DFT results

formula	space group	method	elastic constant C44 [GPa]	elastic constant C55 [GPa]	elastic constant C66 [GPa]	elastic constant C14 [GPa]	elastic constant C15 [GPa]	elastic constant C16 [GPa]
Mn9Hf2Sc	P1	r²SCAN	51.9	63.6	70.3	2.4	-2.5	-0.6